DFT results

1. 4H-silicon carbide, aluminum-silicon pair (Al_{Si}–Si_{C}), 4H stacking, defect charge +1, Si site with 4×C at 1.88 to 1.89 Å plus C site with 4×Si at 1.89 Å: DFT (r2SCAN) mean QTAIM charge q(C) of 2 atoms 4.4 Å from the centre of the defect -2.69 e, q_Bader(Si) for one atom 5.5 Å from the defect center 2.71 e
2. clean m-HfO₂(1̄11), C atom (in C6H4N3; bonded to N and 2 C; one of 2 alike) of reacted benzotriazole (split into C6H4N3 (on Hf) and H (on O)), adsorbed at a surface density of 0.76 × 10¹⁴ per cm²: r2SCAN on r2SCAN+rVV10 geometries (remark: other products may be lower) initial-state Bader charge of C (no core hole) 0.55 e, final-state Bader charge of C, including the core-hole charge -0.82 e, adsorbate Bader electron gain in the core-hole state (overstates charge transfer) 0.15, range of initial-state C 1s core-level shifts among like atoms (max − min) 0.29 eV
3. clean TiN(100), C atom (in C2H6N; bonded to 3 H and N; C-N 1.45 Å) of the adsorbed product of the step Hf(NMe2)3* → Hf(NMe2)2* + NMe2* (earlier: Hf(NMe2)4 dissociates at its bond to NMe2), adsorbed at a surface density of 0.86 × 10¹⁴ per cm²: r2SCAN on r2SCAN+rVV10 geometries (remark: the program warned about the relaxation's electronic state; the product may have lower forms; the hole is probably overscreened in this small cell) final-state Bader charge of C, including the core-hole charge -0.76 e, adsorbate Bader electron gain in the core-hole state (overstates charge transfer) 0.68
4. TMS-silylated amorphous SiO₂ with 2.1 O-SiMe3 and 2.1 OH per nm², C atom (in C5H9N2, which has no bond to the surface; bonded to 3 H and N; C-N 1.46 Å) of reacted 1,3-dimethylimidazol-2-ylidene (turned into C5H9N2 (with H from the slab, with no bond to the surface)), adsorbed at a surface density of 0.69 × 10¹⁴ per cm²: r2SCAN on r2SCAN+rVV10 geometries (remark: one small patch, and a learned potential made the glass; the surface is metastable, as it has a lower form; other products may be lower) initial-state Bader charge of C (no core hole) 0.26 e, final-state Bader charge of C, including the core-hole charge -0.75 e, adsorbate Bader electron gain in the core-hole state (overstates charge transfer) 0.09